First-principles data

When monoclinic BaO$_{5}$SiTi (C2/c, #15) is calculated with r2SCAN meta-GGA, the average QTAIM atomic volume of Ba is 22.2 Å3, the average QTAIM atomic volume of Ti is 7.1 Å3, the average QTAIM atomic volume of Si is 2.9 Å3 and the average QTAIM atomic volume of O is 14.4 Å3.
When orthorhombic AuNi$_{2}$Ti (Pmmn, #59) is calculated with r2SCAN meta-GGA, the magnitude of e²qQ/h at the Ni site is 5.32 MHz and the highest pure quadrupole resonance frequency of nickel is 2.67 MHz.
When tetragonal LiN$_{2}$Pu (I4$_{1}$/amd, #141) is calculated with r2SCAN meta-GGA, the nearest-neighbour bond length d(Li–N) is 2.20 Å and the nearest-neighbour bond length d(Pu–N) is 2.20 Å.
We ran r2SCAN meta-GGA on CaNb2Al4 (I4/mmm) and found that its volume per atom is 18.8 Å^3/atom.
When La2RhPt4Ga3 (P-4m2) is calculated with r2SCAN meta-GGA, the unscreened Drude plasma frequency ħω_p is 3.03 eV, the smallest principal Drude plasma energy ħω_p is 2.48 eV, the lowest plasmon energy is 13.23 eV, the Q$_{LSP}$ (−ε′/ε″) at 633 nm is 0.21, the solar absorptance α$_{s}$ (opaque) is 41 % and the visible light transmittance of a 10 nm film is 27 %.
We ran r2SCAN meta-GGA on monoclinic CuNa$_{3}$S$_{6}$Ti$_{2}$ (C2/m, #12) and found that its average electron effective mass is 2.10 m_e.
We ran r2SCAN meta-GGA on tetragonal Cu$_{5}$ScZn$_{2}$ (P4/mmm, #123) and found that its optical dielectric constant (real part, 633 nm) is -8.4 and its ε$_{2}$ at 633 nm is 9.6.
We ran r²SCAN+rVV10 on Sr2ZnZrSe5 (Cmc21) and found that its elastic modulus c$_{44}$ is 24.1 GPa, its elastic modulus c$_{55}$ is 35.3 GPa and its elastic modulus c$_{66}$ is 30.4 GPa.
We ran r²SCAN+U on monoclinic F$_{6}$InLiW (C2/c, #15) and found that its DOS effective mass m$_{d}$* of the conduction band is 6.6 m_e, its effective DOS N$_{c}$ (T = 300 K) is 4.2e+20 cm⁻³, its spacing of the two lowest conduction bands in the spin channel of the CBM is 0.00 eV, its exchange splitting between the conduction band minima of the two spin channels is 1.01 eV, its hole effective mass m$_{p}$* is 7.3 m_e and its density of states effective mass of holes is 8.4 m_e.
We ran r2SCAN meta-GGA on LiGaGe (P63mc) and found that its optical dielectric constant (real part, 633 nm) is 31 and its ε$_{2}$ at 633 nm is 13.
When YNi2Si (Pnma) is calculated with r2SCAN meta-GGA, the 4d-projected local density of states at the Fermi level per eV per yttrium atom is 0.54, the 3d-projected local density of states at the Fermi level per eV per nickel atom is 0.36 and the 3p-projected local density of states at the Fermi level per eV per silicon atom is 0.30.
When orthorhombic F$_{6}$FeFrMn (Imma, #74) is calculated with r²SCAN+U, the N$_{v}$ at 300 K is 6.4e+19 cm⁻³, the energy separation to the next valence band of the same spin is 0.60 eV and the energy distance to the opposite-spin VBM is 2.77 eV.